{"formula": "ScTaO4 (scandium tantalate)", "sg": "P21/c", "case": "-3.6% biaxial strain in the (001) plane, other dimensions held", "xc": "optB88-vdW", "remark": "doubtful", "hole mass (harmonic mean over directions) [m_e]": 1.516}
{"formula": "Mg6SnO7", "sg": "R-3m", "xc": "r2SCAN+rVV10", "hole mass (harmonic mean over directions) [m_e]": 1.114}